Simulation summary

We ran ωB97M-V/SMD//B3LYP-D4 on the aqueous cleavage of the Zr-O bond of Zr(OSiH3)2(OH)-OSiH3 (a cluster model of a silicate of Zr) by HF with H3O⁺ (3 further explicit waters, etchant at 1 mol/L, its parts already together, a path on which the metal first binds the new group) (remark: this method missed its lab check; includes the metal's uptake of water; the metal may hold too few waters; forms with a further bridge, which can be much lower, were left out) and found that its electronic energy of the third transition state (Zr–O bond breaking) with respect to the separated reactants is -158.8 kJ mol⁻¹ and its electronic energy of the exit-channel complex relative to the separated-reactant asymptote is -173.2 kJ mol⁻¹.